Simulation summary

CdZn2SeTe2 (P2, no. 3) (-1.2% axial strain in the [010] direction) was studied in PBEsol, where its E_strain equals 0.680 meV per atom and its uniaxial stress σ (positive in tension) equals -0.718 GPa.
chalcopyrite AgAlS2 (I-42d, no. 122) (-1% axial strain in the [001] direction) was studied in PBEsol, where its E_strain equals 0.231 meV per atom and its uniaxial stress σ (positive in tension) equals -0.354 GPa.
Within r2SCAN+rVV10, the strontium indium iodide SrIn2I4 (C2/m, no. 12) (under biaxial strain of -1.6% in the (010) plane) is found to have an E_strain of 1.409 meV per atom and a mean in-plane stress (negative in compression) of -0.347 GPa.
B1 GaN (under biaxial strain of -1% in the (111) plane) was studied in PBEsol, where its E_strain equals 3.476 meV per atom and its mean in-plane stress (negative in compression) equals -6.027 GPa.
Within GAM, MgSc2GeO6 (P-3m1, no. 164) (under biaxial strain of +1.6% in the (0001) plane) is found to have an E_strain of 4.310 meV per atom and a mean in-plane stress (negative in compression) of 3.447 GPa.
delafossite AgAlO2 (R-3m) (+2.4% biaxial strain in the (10-10) plane) was studied in PBEsol, where its E_strain equals 15.67 meV per atom and its mean in-plane stress (negative in compression) equals 9.065 GPa.
Within vdW-DF3-opt2, orthorhombic CsPbBr3 (Pnma, no. 62) (+1.6% axial strain in the [001] direction) is found to have an E_strain of 0.596 meV per atom and a uniaxial stress σ (positive in tension) of 0.324 GPa.
Within PBEsol, ordered In0.5Al0.25Ga0.25Se (P1, no. 1) (under biaxial strain of +1.6% in the (001) plane, other dimensions fixed) is found to have an E_strain of 2.975 meV per atom and a mean in-plane stress (negative in compression) of 1.093 GPa.
Within rVV10, PbAt2 (P6_3mc, no. 186) (-1.2% axial strain in the [11-20] direction) is found to have an E_strain of 0.359 meV per atom and a uniaxial stress σ (positive in tension) of -0.205 GPa.
Within PBEsol, cubic VFeSb (+1.5% axial strain in the [001] direction) is found to have an E_strain of 2.623 meV per atom and a uniaxial stress σ (positive in tension) of 3.600 GPa.
Cu2HgSnTe4 (I-42m) (+0.75% biaxial strain in the (001) plane) was studied in LDA, where its E_strain equals 0.534 meV per atom and its mean in-plane stress (negative in compression) equals 0.440 GPa.
ordered In0.5Ga0.5BN2 (I-42m, no. 121) (under biaxial strain of -0.8% in the (110) plane) was studied in PET-OMat-S (machine-learned potential), where its E_strain equals 1.943 meV per atom and its mean in-plane stress (negative in compression) equals -4.162 GPa.
Within MACE-MPA-0+D3(BJ) (machine-learned potential), the aluminum rhodium fluoride AlRhF6 (R-3, no. 148) (-1.5% axial strain in the [1-100] direction) is found to have an E_strain of 0.481 meV per atom and a uniaxial stress σ (positive in tension) of -0.905 GPa.
Within r2SCAN+D3(BJ)-ATM, InSbS3 (Cmc2_1, no. 36) (+2.4% axial strain in the [010] direction) is found to have an E_strain of 1.220 meV per atom and a uniaxial stress σ (positive in tension) of 0.631 GPa.
ordered Ga0.25Al0.75As (P-43m, no. 215) (under biaxial strain of +3% in the (001) plane, other dimensions fixed) was studied in PBEsol, where its E_strain equals 19.40 meV per atom and its mean in-plane stress (negative in compression) equals 4.263 GPa.
Within r²SCAN, Zn3S2Te (I-4m2, no. 119) (-1.5% axial strain in the [001] direction) is found to have an E_strain of 0.801 meV per atom and a uniaxial stress σ (positive in tension) of -0.672 GPa.
Within rigid-ion Morse (force field), B1 ZnO (under biaxial strain of -0.75% in the (110) plane) is found to have an E_strain of 1.256 meV per atom and a mean in-plane stress (negative in compression) of -2.997 GPa.
Within rigid-ion Morse (force field), h-MgO (P6_3/mmc, no. 194) (under biaxial strain of -1.5% in the (11-20) plane) is found to have an E_strain of 2.213 meV per atom and a mean in-plane stress (negative in compression) of -2.077 GPa.
Li2GeSe3 (Imm2, no. 44) (under biaxial strain of +2% in the (001) plane, other dimensions fixed) was studied in rSCAN, where its E_strain equals 3.973 meV per atom and its mean in-plane stress (negative in compression) equals 1.379 GPa.
BaCu2GeSe4 (I222, no. 23) (under biaxial strain of -1.5% in the (001) plane) was studied in LDA, where its E_strain equals 2.805 meV per atom and its mean in-plane stress (negative in compression) equals -1.217 GPa.
Within PBEsol, the beryllium mercury sulfide BeHg3S4 (I-42m, no. 121) (under biaxial strain of -0.5% in the (001) plane) is found to have an E_strain of 0.228 meV per atom and a mean in-plane stress (negative in compression) of -0.336 GPa.
Within PET-OMat-S (machine-learned potential), the lead cadmium tin antimonide PbCdSn2Sb4 (I-4, no. 82) (under biaxial strain of +1.6% in the (001) plane, other dimensions fixed) is found to have an E_strain of 4.198 meV per atom and a mean in-plane stress (negative in compression) of 1.013 GPa.
Within PET-MAD-S 1.6 (machine-learned potential), MgHg5Se4Te2 (P3m1, no. 156) (under biaxial strain of -2% in the (0001) plane) is found to have an E_strain of 6.005 meV per atom and a mean in-plane stress (negative in compression) of -1.552 GPa.
Na2ZnSiS2Se2 (Fmm2, no. 42) (under biaxial strain of +2.4% in the (010) plane) was studied in r²SCAN, where its E_strain equals 7.856 meV per atom and its mean in-plane stress (negative in compression) equals 2.081 GPa.